Computed values

Compound; Symmetry; Case; Theory; Density of electronic states g(E) within roughly 0.4 eV on either side of the Fermi level [states/eV per atom]
BaPdGa; P213; -; HSE06; 0.567
rhombohedral Pt6Te7I; R3m; dopants far apart; rev-vdW-DF2; 0.366